First-principles data

According to r²SCAN+rVV10, the etch step *NbF3 + *F → NbF4(g) (the Nb is an adatom, and takes F from the terrace) on Nb(110) with 0.8 F per nm² on its terrace (1.23 nm² cell) has an interatomic Nb-F distance in the activated complex (bond made by the reaction) of 2.56 angstrom, a Nb–F separation at the saddle point (shortest of 3 bonds broken in the reaction) of 2.26 angstrom, a length of the longest of 3 scissile Nb-F bonds in the transition-state geometry of 4.24 angstrom and a lower limit of the imaginary vibrational frequency at the transition state of 124 cm^-1. According to ωB97M-V without VV10//ωB97X-D3(BJ), gaseous POBr (name: bromooxophosphorus) (remark: not checked against measurements) has a static isotropic electronic polarizability α_iso of 7.40 Å3.